Computed values

## gas-phase dissociative electron attachment e⁻ + AlMe2Ph → AlMe2 + Ph⁻
ωB97M-V//ωB97X-D3(BJ) results
remark: not checked against measurements
0 K thermochemical limit for the reaction: 3.00 eV

## A15 Mo3Si(100) slab terminated by Mo and Si, with one adsorbed chlorine atom per surface supercell, 95 Å² surface cell
PBEsol + Boltzmann transport results
remark: the same calculation in r2SCAN missed its lab check on pure metals
complement of the specularity parameter, 1 - p (0 for specular scattering): 0.345
thickness-normalized surface resistivity contribution, Δρ·t per surface, thick film, current-direction average: 6.85 μΩ cm nm
thick-film resistivity increase times thickness per surface for current along the lower-resistivity of two perpendicular in-plane axes: 6.73 μΩ cm nm
Δρ·d per surface (thick-film limit, current along the higher-resistivity of two orthogonal in-plane axes): 6.97 μΩ cm nm
per-defect diffuse scattering cross section: 21.6 Å²
increase in ρt over the clean surface, normalized to 1 defect per nm²: 4.28 μΩ cm nm